Computed values

compound, space group, theory, remark, result
L21 UNi₂In, -, DFT-r2SCAN, -, number of electrons in occupied 5s states per In atom 1.1; band center ε_5s − EF of occupied In states -6.14 eV; number of electrons in occupied 5p states per In atom 2.1; band center ε_5p − EF of occupied In states -2.81 eV
Nb₂Ru₅Ir intermetallic, "Pbam, #55", DFT-r2SCAN, -, Nb-site Vzz 0.49 ×10²¹ V/m²; Nb quadrupolar asymmetry parameter ηQ 0.23; Nb quadrupolar coupling magnitude 3.81 MHz; highest nuclear quadrupole resonance frequency of niobium 0.633 MHz
magnesium nickel germanide (MgNiGe₂), "Cmcm, #63", DFT-r2SCAN, "metallic, and in good metals electrons carry most of the heat", "B/G 2.51; longitudinal speed of sound 4.86 km s⁻¹; vt 2.48 km s⁻¹; vm 2.78 km s⁻¹; TD 331 K; κph,min 0.87 W m-1 K-1"
ZrIrCu intermetallic, "Cmcm, #63", DFT-r2SCAN, -, real part of the dielectric constant at a wavelength of 633 nm 0.13; Im(ε) at 633 nm 21